First-principles data

compound, space group, case, method, bulk modulus K [GPa]
Ca4Ni, Pm-3m, -, GGA-PBEsol, 26
CaRhGeSi2, I4mm, -, PET-OMat-S (machine-learned potential), 93
Ag2TlBiI4Br2, P1, -, MACE-MPA-0+D3(BJ) (machine-learned potential), 16
Cd4STe3, I-42m, -, HSE06 hybrid DFT, 44
CdHg2Cu2Te5, R3m, -, PET-OMAD-S (machine-learned potential), 46
Sc3Se2SF3, R32, -, GGA-PBEsol, 114
Au4TeSe, P4mm, -, rVV10, 31
PbMg3TeSSe2, Cm, -, MACE-MPA-0 (machine-learned potential), 33
BaInGa3, I-4m2, -, GGA-PBEsol, 51
Ag2ScInBr6, R3, -, PET-MAD-S 1.6 (machine-learned potential), 27
Al3BN2P2, P-4m2, -, r2SCAN meta-GGA, 157
Hf3RuZn2, P4/mmm, -, GGA-PBEsol, 149
indium(III) arsenate (InAsO4), Cmcm, -, GGA-PBEsol, 77
CsScTe2, P63/mmc, -, MACE-MPA-0 (machine-learned potential), 28
ScAl4Sb5, I-4, -, SevenNet-l3i5 (machine-learned potential), 43
Ga2AlP2Sb, Cm, -, r2SCAN meta-GGA, 75
tantalum arsenide (TaAs), I4_1md, 8 GPa, PET-OMAD-S (machine-learned potential), 215
Ti2NbC, C2/m, -, MACE-MPA-0 (machine-learned potential), 162
SnMoSe4, Cm, -, DFT-LDA, 51
ZrNbCN, P2_1/m, -, PET-OMat-S (machine-learned potential), 247
In6PSb2As3, C2, -, PET-MAD-S 1.6 (machine-learned potential), 52
AgMgAlTe3, Cm, -, SevenNet-l3i5 (machine-learned potential), 38
ZnCdAs2O7, Cc, -, GGA-PBEsol, 95
Ba2ZnF6, P-3m1, -, GGA-PBEsol, 78